Computed values

## a-C:H network whose H atomic fraction is 36% (represented by C₉₆H₅₄), one Kr atom, at one cell's bottleneck, in a ring of 21 C atoms, centred 1.72 Å from the nearest atom of the undisturbed glass, closest contact Kr to H 2.11 Å, at the transition state
r2SCAN+rVV10 results
remark: the glass is a bond-switching model
atoms-in-molecules (AIM) charge on krypton: 0.02 e
maximum host-atom displacement: 0.57 angstrom
strain energy stored in the glass: 0.90 eV

## regular-density glassy SiO₂ (structure created by bond switching), one Kr atom, at one cell's lowest site, centred 2.85 Å from the nearest atom of the undisturbed glass, closest contact Kr to O 3.00 Å, at rest
r2SCAN+rVV10 results
remark: the glass is a bond-switching model
atoms-in-molecules (AIM) charge on krypton: 0.02 e
maximum host-atom displacement: 0.17 angstrom
strain energy stored in the glass: 0.04 eV

## vitreous ZrO₂, one Kr atom, at one cell's bottleneck, in a ring of 5 Zr and 5 O atoms, centred 1.79 Å from the nearest atom of the undisturbed glass, closest contact Kr to O 2.52 Å, at the transition state
r2SCAN+rVV10 results
remark: a learned potential made the glass; bonds of the glass change; a lower path may be missing
atoms-in-molecules (AIM) charge on krypton: 0.01 e
maximum host-atom displacement: 3.04 angstrom
strain energy stored in the glass: 4.16 eV
residual strain energy after gas removal: 2.97 eV

## amorphous Si₄₀O₄₀N₁₈C₁₀H₁₄ cell representing SiOCN with 11 at.% H, one Kr atom, at one cell's bottleneck, in a ring of 8 Si, 1 C, 2 N and 5 O atoms, centred 2.12 Å from the nearest atom of the undisturbed glass, closest contact Kr to H 2.40 Å, at the transition state
r2SCAN+rVV10 results
remark: the glass is a bond-switching model
atoms-in-molecules (AIM) charge on krypton: 0.01 e
maximum host-atom displacement: 0.32 angstrom
strain energy stored in the glass: 0.27 eV